Simulation summary

crystal; space group; case; method; remark; result
amorphous phase of Co₈₀Si₂₀; -; melt-quenched, begun with parallel moments; GGA-PBEsol; a learned potential made the glass; "shortest distance from Si to the nearest Si 2.42 Å; shortest distance from Si to the nearest Co 2.15 Å; shortest distance from Co to the nearest Co 2.18 Å"
platinum silicide (PtSi); Pnma, No. 62; vacancies created by randomly removing Si atoms, 3.0 defects per 100 lattice sites, i.e. 6% of the Si sublattice; GGA-PBEsol; the perfect host distorts too; "shortest distance from Si to the nearest Si 2.67 Å; shortest distance from Si to the nearest Pt 2.32 Å; shortest distance from Pt to the nearest Pt 2.76 Å"
ditantalum silicide (Ta₂Si); I4/mcm, No. 140; randomly distributed Si_Ta substitutional defects, 6.2 defects per 100 lattice sites, i.e. 9% of the Ta sublattice; GGA-PBEsol; -; "shortest distance from Si to the nearest Si 2.37 Å; shortest distance from Si to the nearest Ta 2.51 Å; shortest distance from Ta to the nearest Ta 2.75 Å"
trimolybdenum silicide (Mo₃Si); Pm3̄n, No. 223; randomly distributed Mo_Si substitutional defects, 3.1 defects per 100 lattice sites, i.e. 12% of the Si sublattice; GGA-PBEsol; -; "shortest distance from Si to the nearest Si 4.18 Å; shortest distance from Si to the nearest Mo 2.69 Å; shortest distance from Mo to the nearest Mo 2.41 Å"